First-principles data

gaseous Co(NMe2) (name: (dimethylamido)cobalt) was studied in ωB97M-V//ωB97X-D3(BJ), where its Co 4s character of the added electron's orbital in the geometry-optimised anion equals 65 %, its Co 3d character of the added electron's orbital in the geometry-optimised anion equals 27 %, its fraction of the excess-electron orbital not spanned by the occupied free-atom shells at the anion equilibrium geometry equals 5 % and its RMS radius of the excess-electron orbital in the relaxed anion equals 1.9 Å.

Within ωB97M-V//ωB97X-D3(BJ), gaseous Co(iPr-amd) (name: (N,N'-diisopropylacetamidinato)cobalt) (remark: a ground state's spin is unsure) is found to have a Co 4s character of the added electron's orbital in the geometry-optimised anion of 64 %, a N 2p character of the added electron's orbital in the geometry-optimised anion of 7 %, a fraction of the excess-electron orbital not spanned by the occupied free-atom shells at the anion equilibrium geometry of 23 % and an RMS radius of the excess-electron orbital in the relaxed anion of 2.4 Å.